C3 Hf1 Nb1 W2 in R3m, No. 160, Mo on the Nb site, 1 in 4 by GGA-PBE → substitution energy 0.67 eV
C1 O4 Si1 in I4_1md, No. 109, As on the O site (1-fold site), 1 in 16 by revTPSS (remark: doubtful: it includes the strain energy of another functional's geometry) → substitution energy 7.19 eV
Ge2 Si1 Sn1 in P3m1, No. 156, Al on the Sn site, 1 in 9 by GGA-PBE → substitution energy -0.28 eV
In1 N3 Sc2 in P-3m1, No. 164, Al on the In site, 1 in 6 by GGA-PBE (remark: doubtful) → substitution energy -2.35 eV
Al4PAs2Sb in Pmm2, Si substituting for P, 1 in 4 by MACE-MPA-0 (machine-learned potential) → substitution energy 1.77 eV
Zr2N in P42/mnm, Hf substituting for Zr, 1 in 16 by MACE-MPA-0 (machine-learned potential) → substitution energy -0.05 eV
C3 Hf2 Zr1 in P-3m1, No. 164, P on the C site (next to 3 Hf and 3 Zr), 1 in 12 by PET-MAD-S 1.6 (machine-learned potential) → substitution energy 0.05 eV
α-silicon nitride, O on the N site (site 4 of 4), 1 in 16 by LDA → substitution energy 1.10 eV
InGa2PAs2 in P3m1, Pb substituting for In, 1 in 4 by PBE+D3 (remark: doubtful: it includes the strain energy of another functional's geometry) → substitution energy 1.21 eV
Mg1 O6 Sn2 Zn1 in R3, No. 146, Bi on the Sn site (site 2 of 2), 1 in 8 by PBE+D3(BJ) (remark: doubtful: it includes the strain energy of another functional's geometry) → substitution energy 2.84 eV
WMoS2Te2 in P3m1, Bi substituting for Te (next to 3 Mo), 1 in 8 by LDA (remark: doubtful: it includes the strain energy of another functional's geometry) → substitution energy 1.20 eV
Li2TaNbO6 in R3, W substituting for Ta, 1 in 4 by revPBE (remark: doubtful: it includes the strain energy of another functional's geometry) → substitution energy 3.20 eV
GeSi2C2Sn in P3m1, Ga substituting for Ge, 1 in 4 by GGA-PBE (remark: doubtful) → substitution energy -0.02 eV
Al8 Ta1 Ti1 in P2/m, No. 10, Ga on the Al site (site 1 of 4), 1 in 32 by GGA-PBE → substitution energy 0.09 eV
Al4 Cu1 Ru1 in I422, No. 97, Co on the Ru site, 1 in 4 by PET-OMat-S (machine-learned potential) → substitution energy 0.33 eV
Hf2 S1 Se3 in P3m1, No. 156, Bi on the S site, 1 in 4 by r2SCAN+D3(BJ) → substitution energy 3.74 eV